Simulation summary

compound	symmetry	case	method	remark	result
Ba3O2(O2)	Cmcm	-	r2SCAN meta-GGA	-	ΔE<sub>f</sub> -2.46 eV/atom
Na<sub>2</sub>O	Pnma	-	r2SCAN meta-GGA	-	G 22 GPa; E-modulus 58 GPa
LiScSe<sub>2</sub>	R-3m	-	r2SCAN+rVV10	-	mean atomic volume 20.4 Å3/atom
Sc<sub>4</sub>SeS<sub>4</sub>	I4/m	-	r2SCAN meta-GGA	-	G 56 GPa; E-modulus 137 GPa
NaYZn(SO<sub>4</sub>)<sub>3</sub>	R3c	-	r2SCAN meta-GGA	-	G 24 GPa; E-modulus 63 GPa
Pd<sub>6</sub>SnSi<sub>2</sub>	P-6	-	r2SCAN meta-GGA	-	ΔE<sub>f</sub> -0.65 eV/atom
Ti<sub>6</sub>TaRu<sub>7</sub>	R-3	(11-20) slab	r2SCAN meta-GGA	-	surface energy per unit area 2.88 J m-2
Bi<sub>4</sub>Sc<sub>3</sub>InO<sub>16</sub>	P2	(110) slab	r2SCAN meta-GGA	may be polar	surface energy per unit area 1.12 J m-2
CaCu5-type LaNi<sub>5</sub>	-	interstitial C atom (C<sub>i</sub>)	r2SCAN meta-GGA	-	C–host binding energy for a single guest atom -0.23 eV; ΔV on adding one C atom 12.5 Å^3; change in the cell's net magnetic moment due to a single carbon interstitial -1.7 μB
Ni9Co2O12	C2/m	-	r2SCAN+U	-	bulk elastic modulus 195 GPa
AuK2ORb	I212121	-	r2SCAN meta-GGA	-	total magnetic moment per atom 0.00 Bohr magnetons per atom
Ba2Ag4Se5	C2/m	-	r2SCAN+rVV10	-	mean atomic volume 25.4 Å3/atom
YSeF	Cmcm	(041) surface	r2SCAN meta-GGA	-	surface energy per unit area 0.53 J m-2
BaPdIn2	Cmcm	-	r2SCAN meta-GGA	-	calculated bandgap 0.00 eV
CoIr<sub>3</sub>Ga<sub>4</sub>	Im-3m	-	r2SCAN meta-GGA	-	weighted surface energy of the Wulff shape 1.29 J m-2; flatness of the Wulff construction 1; elongation of the equilibrium crystal shape 1; sphericity of the Wulff shape 0.91; formation energy E<sub>f</sub> of 5 nm NPs -0.225 eV/atom
BiInSe3	R3m	(01-18) surface	r2SCAN meta-GGA	-	surface energy per unit area 0.26 J m-2